Computed values

hexagonal MoWS4 (P-6m2)
functional: LDA
V/N: 16.9 Å³/atom